Calculated properties

r2SCAN+rVV10 shifted to the HSE06 gap run on Rb2KAgO in P4/mmm finished: long-wavelength refractive index = 2.16, electronic part of the relative permittivity (ε_el) = 4.67, refractive index at 589 nm = 2.22, Δn(λ → ∞) = 0.037, birefringence at 589 nm = 0.038, threshold energy for direct absorption of 1 per micrometer = 1.18 eV